Computed values

| compound | symmetry | theory | ΔH_f [eV/atom] |
|---|---|---|---|
| LiMg2InTe4 | I-42m, No. 121 | r2SCAN+rVV10 | -0.88 |
| Al4SnSe7 | Pmn21 | r2SCAN+rVV10 | -0.90 |
| PbZnCl4 | I4_1/amd, No. 141 | r2SCAN+rVV10 | -1.40 |
| PtPuBr6 | C2/m, No. 12 | r2SCAN+rVV10 | -1.04 |
| full-Heusler Fe2NbGa | - | r2SCAN | -0.14 |
| LaPdPtZn | R3m, No. 160 | r2SCAN | -0.91 |
| Ba6RhN2Br3 | C2/m | r2SCAN+rVV10 | -1.37 |
| BaAs | Immm, No. 71 | r2SCAN+rVV10 | -1.25 |
| K2Co2F7 | Ama2, No. 40 | r2SCAN+U | -2.59 |
| NiAu4Zn5 | P4/mmm, No. 123 | r2SCAN | -0.22 |
| RbTlHgCl4 | P2_1/m, No. 11 | r2SCAN+rVV10 | -1.35 |
| Zr2TiPd4P4 | Pm | r2SCAN | -1.01 |
| Pu2H4Se | R-3m, No. 166 | r2SCAN | -0.96 |
| SrLa3Co8P8 | P4/mmm | r2SCAN | -0.97 |
| C6H12N2NiO6 | P2_1, No. 4 | r2SCAN+U+rVV10 | -0.62 |
| Tl3NbF8 | P63mc | r2SCAN | -2.73 |
| Fe15Pd | Pm-3m, No. 221 | r2SCAN | -0.02 |
| SnSbSe4 | P2/m | r2SCAN+rVV10 | -0.30 |
| strontium hexaferrite (SrFe12O19) | - | r2SCAN+U | -1.80 |
| Cd2P6O17 | P2_1/c, No. 14 | r2SCAN | -2.16 |
| Mn3FeAsP3 | Pm | r2SCAN | -0.44 |
| Ca2PuIr2 | Immm, No. 71 | r2SCAN | -0.55 |
| K3AgCr2O8 | P-3m1, No. 164 | r2SCAN | -1.91 |
| KSrSmBr6 | P-31c, No. 163 | r2SCAN+rVV10 | -2.18 |